Computed values

Calculations on the neutral Nb vacancy (site 3 of 4) in Nb$_{15}$Ti [Pm$\bar{3}$m, cubic] (in the titanium-rich limit, using a cell of 32 atoms) with PET-OMat-S (machine-learned potential) yield a formation enthalpy of 2.6 eV.

Calculations on the neutral Sn vacancy (4-fold site) in Sn$_{3}$ZnIr$_{4}$Sr$_{2}$ [P$\bar{4}$m2, tetragonal] (30-atom host supercell, chemical potentials taken from the elemental phases) with AM05 (remark: doubtful: it includes the strain energy of another functional's geometry) yield a formation enthalpy of 2.9 eV.

Calculations on a neutral H interstitial in r-BN [R3m, rhombohedral] (in the boron-rich limit, using a cell of 50 atoms) with HSE06 (remark: doubtful: it includes the strain energy of another functional's geometry) yield a formation enthalpy of 3.5 eV.

Calculations on a neutral S antisite on the Sn site in SnPbSTe [P$\bar{1}$, triclinic] (32-atom host supercell, chemical potentials taken from the elemental phases) with LDA (remark: doubtful: it includes the strain energy of another functional's geometry) yield a formation enthalpy of 1.3 eV.

With r2SCAN, we obtain for the neutral Ti vacancy in Pt$_{5}$RuTi$_{2}$ [Pbam, orthorhombic] (32-atom host supercell, chemical potentials taken from the elemental phases) a formation enthalpy of 4.1 eV.

Calculations on a neutral Ni vacancy in PdNiIn2 [Fm-3m] (32-atom cell, from the pure elements) with HSE06 (remark: doubtful: it includes the strain energy of another functional's geometry) yield a formation enthalpy of 0.1 eV.

With PBEsol, we obtain for a neutral In antisite on the As site (next to 4 Ga) in ordered In$_{0.5}$Ga$_{0.5}$As [Pmm2, orthorhombic] (24-atom host supercell, chemical potentials taken from the elemental phases) a formation enthalpy of 2.0 eV.

With rVV10, we obtain for the neutral F vacancy (site 3 of 3) in W$_{2}$OF$_{8}$ [C2/m, monoclinic] (33-atom host supercell, chemical potentials taken from the elemental phases) a formation enthalpy of 4.7 eV.

Calculations on a neutral Al-on-Ga antisite in Ti2Mn2Rh2GaAl [P-4m2] (32-atom cell, from the pure elements) with r2SCAN (remark: doubtful: the cells may be in different spin or electronic states, so their differences needn't come from the stated change) yield a formation enthalpy of -0.7 eV.

Calculations on a neutral Cu interstitial in monoclinic BaCO3 [P21/m] (40-atom cell, from the pure elements) with vdW-DF2 (remark: doubtful: it includes the strain energy of another functional's geometry) yield a formation enthalpy of 4.1 eV.

With PBEsol, we obtain for neutral interstitial Sb in Ga$_{3}$In$_{4}$Sb$_{7}$ [R3, rhombohedral] (28-atom host supercell, chemical potentials taken from the elemental phases) (remark: doubtful) a formation enthalpy of 2.5 eV.

Calculations on a neutral Hf antisite on the Ti site (site 1 of 4) in Ti$_{4}$ZrHfN$_{6}$ [P3m1, trigonal] (48-atom host supercell, chemical potentials taken from the elemental phases) with HSE06 (remark: doubtful: it includes the strain energy of another functional's geometry) yield a formation enthalpy of 0.0 eV.

Calculations on the neutral Sc vacancy (site 1 of 2) in Sc$_{3}$SiSe$_{2}$ [C2/c, monoclinic] (36-atom host supercell, chemical potentials taken from the elemental phases) with HSE06 (remark: doubtful: it includes the strain energy of another functional's geometry) yield a formation enthalpy of 2.8 eV.

With MACE-MPA-0 (machine-learned potential), we obtain for a neutral Ag vacancy in AgCu2I4 [I-4] (35-atom cell, from the pure elements) a formation enthalpy of 0.7 eV.

With LDA, we obtain for the neutral Mo vacancy in MoZnN$_{2}$ [P6$_{3}$mc, hexagonal] (32-atom host supercell, chemical potentials taken from the elemental phases) (remark: doubtful: it includes the strain energy of another functional's geometry) a formation enthalpy of 7.8 eV.

Calculations on the neutral Au vacancy (next to 3 Al, 3 Au and 3 Ga) in Al$_{2}$GaAu$_{3}$ [P2$_{1}$/m, monoclinic] (24-atom host supercell, chemical potentials taken from the elemental phases) with HSE06 (remark: doubtful: it includes the strain energy of another functional's geometry) yield a formation enthalpy of 1.1 eV.